When a Si dangling bond (backed by three Si, a model of the Pb1 centre) with added CH3 near the interface of Si4O5N2 on Si(001) (1.1 Å into the Si from interface 2) is calculated with HISS (remark: one site in one model; shallow levels aren't counted; a lower structure may be missing; its depth differs with its charge), the stable charge across the gap of Si is 0.00 e.
When calcium on the zirconium site in ZrSi2 (space group Cmcm) is calculated with DFT-r2SCAN (remark: not checked against measurements), the solution energy (against bulk Ca and bulk Zr) is 1.73 eV.
When a single Au adatom on 3% biaxially tensile-strained Cu(110) is calculated with RPBE (remark: the same calculation in r2SCAN+rVV10 missed its lab check on metal adatoms), the adsorption energy from the free atom (negative if bound) is -2.909 eV.
When the etch step Cl2(g) → Cl (on 1 In and 1 O) + Cl (on 2 In), with the surface's In-O parted (Cl2 breaking its Cl-Cl bond) on clean bixbyite In2O3(111) surface (1.78 nm² surface cell) is calculated with HSE06-D3(BJ)//r²SCAN+rVV10 (remark: not checked against measurements), the adsorption energy before reaction (negative if bound) is -0.54 eV, the reaction energy (from the separated reactants to the product) is -1.41 eV and the energy of the same dissociation (from the separated reactants to its lowest product found, which may be bonded otherwise than in the equation) is -2.03 eV.
When an O vacancy occupied by a single H atom in amorphous In-Ga-Sn-O (In:Ga:Sn = 4:1:1) is calculated with DFT-HSE06 (remark: a learned potential made the glass; not checked against measurements; in r2SCAN it would probably ionise first at some sites), the standard deviation over sites of the lowest single-hop barrier (charge +1, from H on metal to a hydroxyl) is 0.26 eV and the standard deviation over sites of the lowest single-hop barrier (charge +1, H moves among the metals) is 0.50 eV.
We ran PBEsol at r²SCAN's lattice on B on Mg's site next to B on Mg's site in MgO (space group Fm-3m) (charge +2, Ci symmetry, local vibrational mode: the 2nd highest of 8, shared by the defect's B and B) (remark: its lab check passed, but had no case like this) and found that its harmonic wavenumber is 1197 cm-1.
We ran PBE0-D3(BJ)/SMD//B3LYP-D4 on the aqueous cleavage of the Si-O bond of Si(OH)3-OAl(OH)2(H2O) (a cluster model of a silicate of Al) by water (3 further explicit waters, in pure water, associative path) (remark: this method missed its lab check; includes the metal's uptake of water; the metal may hold too few waters; forms with a further bridge, which can be much lower, were left out) and found that its Gibbs energy of the second transition state relative to the separated reactants (H transfer, 25 °C) is 53.4 kJ/mol.
We ran DFT-PBEsol on the band of the antisymmetric N-H stretch of hydrogen-bonded NH2 bonded to Si (one mode per cell) at the reacting site after the step N-H* + SiMe3(NMe2) → N-SiMe3* + HNMe2 on amorphous Si3N4 slab bearing 4.3 NH2 and 4.3 NH per square nanometer of surface (cell area 1.2 nm²) (remark: not checked against measurements; one small patch, and a learned potential made the glass; the product may have lower forms; rough, from few k-points) and found that its infrared intensity (per cell, summed over both in-plane directions) is 54 km/mol.
When the elementary step SiH3N(CH3)2* → N(CH3)2* + SiH3* on CoSi(100) (Co/Si termination) precovered with 1.9 Cp per nm² (surface cell area 1.56 nm²) is calculated with r²SCAN+rVV10//rev-vdW-DF2 (remark: the same calculation in rev-vdW-DF2 missed its lab check on clean surfaces' barriers; the slab's lower magnetic state isn't used), the energy of the transition state relative to the gas-phase reactant is -0.97 eV.
When a platinum interstitial defect in InAl3As4 (space group P-43m) (ordered phase of the alloy) is calculated with DFT-HSE06 (remark: a lower state may be missing; spin-orbit coupling matters here, and is left out; less sure for a partly filled d or f shell; this method missed its lab check), the transition level above valence band (+1/0) is 0.41 eV and the transition level below conduction band (+1/0) is 1.74 eV.
We ran DFT-r2SCAN on an In atom (bonded to 6 O; 3.04 Å from the defect) at interstitial H (charge -1; as a hydroxyl; nearest metals Ga at 2.3 Å, In at 2.7 Å, Zn at 2.7 Å, In at 2.9 Å and In at 3.0 Å) in non-crystalline In–Ga–Zn oxide with [In]:[Ga]:[Zn] = 2:1:3 (remark: such values missed their lab check, which had only other elements; a learned potential made the glass; the structure isn't a minimum in HSE06; it may ionize in a larger cell; metals trap two of the electrons, and in HSE06 such forms are almost never as stable as charge +1) and found that its quadrupole coupling C_Q of ¹¹⁵In is -152 MHz and its field-gradient asymmetry η is 0.76.
We ran DFT-PBEsol on site-exchange disorder in PtAl2 (space group Fm-3m) (S_LRO = 0.74, versus 1 for the ordered crystal and 0 for random site occupancy) and found that its root-mean-square displacement of the atoms from their lattice sites is 0.19 Å and its largest principal strain against the perfect crystal at equal volume (in any cell, uncertain by up to 2 points) is 0.7 %.
When fluorine on the oxygen site complexed with zirconium on the hafnium site in m-HfO2 (charge 0, spin 1/2, on the O site with 3 Hf at a mean 2.08 Å, about C1 symmetry, nucleus: F with 2 Hf at 2.10 to 2.25 Å and 1 Zr at 2.22 Å, part of the defect, 2.22 Å from the atom with the most spin) is calculated with PBEsol on HSE06 geometries (remark: in a test radical the isotropic part was over 25% off the all-electron value), the isotropic ¹⁹F hyperfine coupling a is 6.99 MHz and the axial ¹⁹F hyperfine coupling b (A∥ = a + 2b) is 20.9 MHz.
We ran r²SCAN on r²SCAN+rVV10 geometries on a Si atom (bonded to 2 H and 2 I) of intact adsorbed SiH2I2 on amorphous Al2O3 with 7.2 F per nm² (coverage 0.90 per nm²) (remark: one small patch, and a learned potential made the glass; the surface is metastable, as it has a lower form) and found that its Bader charge of Si (ground state) is 2.33 e, its Bader charge of Si (with the core hole, counting its charge) is 1.02 e and its adsorbate's gain of Bader electrons with the core hole (which overstates the charge transfer) is 0.09.
When Ru-for-Ni substitution at the Σ7 [-111] (321) symmetrical tilt GB of NiAl (CsCl prototype) (1.09 solutes per nm² of boundary) is calculated with RPBE (remark: not checked against measurements), the segregation energy from the same sort of site in bulk NiAl (negative if bound) (most stable site) is -0.08 eV.
When antisite selenium on the zinc sublattice in zinc blende ZnSe (space group F-43m) (spin state with total moment 0 μB for defect charge 0 and 1 μB for defect charge -1) is calculated with HISS, the mass-weighted displacement ΔQ between the charge states (0/-1) is 7.87 amu^½ Å and the largest displacement of an atom between the charge states (0/-1) is 0.68 Å.
When a parallel-oriented AlSe-on-PtSe2 heterobilayer (GaSe-type AlSe), AbC-AbbA (sites labeled bottom to top, uppercase for anions and lowercase for cations, strained to the same lattice parameter) is calculated with optB86b-vdW (remark: not checked against measurements), the electrostatic potential step (vacuum above minus below) is 271.0 mV, the interlayer shear mode of rigid layers is 16.3 cm-1 and the interlayer breathing mode of rigid layers is 25.7 cm-1.
When magnesium on the zirconium site complexed with niobium on the zirconium site in monoclinic ZrO2 (charge -2, spin 1/2, about C1 symmetry, nucleus: O with 1 Nb at 2.01 Å and 2 Zr at 2.09 to 2.14 Å, 2.01 Å from the atom with the most spin) is calculated with DD-PBE0 on HSE06 geometries (remark: the sign means little, as η is near 1), the quadrupole coupling eQVzz/h of ¹⁷O is -1.41 MHz.
We ran binary-encounter-Bethe (BEB) theory on Hartree-Fock orbitals with an ωB97M-V threshold on gaseous GaH2(OH2) (name: aquadihydridogallium) (remark: this method missed its lab check) and found that its peak total electron-impact ionization cross section is 6.60 Å².
We ran DFT-r2SCAN on interstitial sulfur (S(i)) diffusion in IrO2 (space group P42/mnm) (S substituting for O and displacing it when at rest, top saddle along the 3D diffusion path, S bonded to 1 O, host O shifted off ideal lattice positions) and found that its vibrational energy ħω of S in the fixed host (lower of two modes across the path) is 83 meV and its vibrational energy ħω of S in the fixed host (higher of two modes across the path) is 93 meV.
We ran TASK on r²SCAN+rVV10 geometries on HfS2 (P-3m1) with N on 1.04% of the S sites (3.1×10²⁰ cm⁻³) (bulk layered crystal, periodic array of neutral dopants, at the undoped r2SCAN+rVV10 lattice, no spin-orbit coupling) (remark: not checked against measurements) and found that its shift on doping of the lowest level into which the conduction band edge splits is -0.042 eV, its spectral weight of the lowest level into which the conduction band edge splits is 77 %, its shift on doping of the second-lowest level into which the conduction band edge splits is 0.350 eV and its spectral weight of the second-lowest level into which the conduction band edge splits is 13 %.
When an O atom (neighbours Zn at 1.99 Å (which has 5 O), In at 2.15 Å (6 O), In at 2.18 Å (5 O), Zn at 2.50 Å (5 O)) in InGaZnO4 quenched into the amorphous state at 270 K ps⁻¹ (undefected host, quenched structure no. 2, broadening width 1 eV, energies corrected to reproduce the experimental peak in ZnO) is calculated with r²SCAN with a full core hole (remark: such values missed their lab check; a learned potential made the glass), the onset of the O K-edge absorption (where the cross-section reaches 0.25 Mb) is 531.28 eV, the centroid of the O K-edge absorption (over 528 to 548 eV) is 538.07 eV, the peak energy of the O K-edge absorption (1st of 4 peaks) is 532.9 eV, the peak energy of the O K-edge absorption (2nd of 4 peaks) is 537.4 eV, the peak energy of the O K-edge absorption (3rd of 4 peaks) is 541.8 eV and the peak energy of the O K-edge absorption (4th of 4 peaks) is 544.7 eV.
When yttrium on the zirconium site complexed with a hydrogen interstitial defect in HfZrO4 (space group Pc) (spin state with total moment 0 μB for defect charge 0 and 1 μB for defect charge -1) is calculated with DFT-HSE06 (remark: one charge is never the lowest (negative U); from an extrapolated curve; such values missed their lab check), the relaxation energy (charge -1, from the geometry of charge 0) is 0.89 eV and the Huang Rhys factor (charge -1, from the geometry of charge 0) is 18.
When the reaction O-WCl4* + H2O2 → O-WCl3(OOH)* + HCl (co-reactant's ligand exchange; following O-H* + WCl5 → O-WCl4* + HCl; the grafted W is bonded to one O and one OH of the surface) on α-cristobalite SiO2(101) with 4.9 single silanols per nm² (1.63 nm² cell) is calculated with r²SCAN+rVV10 (remark: the saddle may be that of another motion), the lower bound on the transition state's imaginary frequency is 51 cm-1.